Computed values

With SevenNet-0+D3(BJ) (machine-learned potential), we obtain for Mg2SbBr (R3m, No. 160) (remark: doubtful: it relaxed to a cell whose proportions differ from the given one's by over 8%) an incompressibility of 29 GPa.
Calculations on TaSiC2 (P6_3mc, No. 186) with PET-MAD-S 1.6 (machine-learned potential) yield an incompressibility of 207 GPa.
Calculations on HgSnNAs (P3m1, No. 156) with DFT (PBE) yield an incompressibility of 56 GPa.
Calculations on ordered InP0.5As0.5 (P3m1, No. 156) with DFT (r2SCAN) yield an incompressibility of 62 GPa.
With PET-OMAD-S (machine-learned potential), we obtain for Cu3Au-type PtCu3 an incompressibility of 185 GPa.
Calculations on Au with DFT (PBE) yield an incompressibility of 140 GPa. As measured, it has a bulk modulus of 165 GPa (typical value).
Calculations on ordered InSe0.75S0.25 (P-3m1, No. 164) (P-3m1 ordering, 17% unlike pairs) with PET-OMAD-S+D3(BJ) (machine-learned potential) yield an incompressibility of 36 GPa.
Calculations on Cd2SbBr (P3m1, No. 156) with SevenNet-0 (machine-learned potential) yield an incompressibility of 29 GPa.